Computed values

Compound; Symmetry; Case; Functional; Remark; Conduction-band effective mass [m₀]
chalcopyrite AgGaS₂; -; -; HSE06; -; 0.19
beta-quartz GeO₂; -; -; r2SCAN; -; 0.39
B5AlN4P2; R3; +1% biaxial strain in the (0001) plane, other dimensions held; GFN1-xTB (tight binding); -; 0.58
Pb₃O₄; #55; -; HISS; -; 0.48
MgLu2SiO6; R-3; -; optB88-vdW; -; 0.41
Bi₂Sb₄O₈BrCl; #139; same cell size and shape as In₂Sb₄O₈BrCl; PBEsol; -; 0.29
In₂SSeTe; #6; -; MVS; -; 0.24
In₇GaSe₅S₃; #156; -; HLE17; -; 0.30
C₆H₆Br₂N₂O; #2; -; HSE06+D3; doubtful; 5.44
MgHg₂Be₂Te₅; #160; under 3 GPa pressure; r2SCAN; -; 0.13
CSe2; Pbcn; -; LDA; -; 0.77
K₂AlGaSe₄; #1; -; PBEsol; -; 0.28
LiNaBi₂Te₄; #10; -; mTASK; -; 0.22
W₃MoO₁₂; #107; -; HSE06; doubtful; 0.27
Cs₂SnIClBr₂; #6; -; PBEsol; doubtful: the gap is so narrow that the bands may be inverted; 1.14
Mg₂HgZn₂Te₅; #119; -; PBEsol; -; 0.09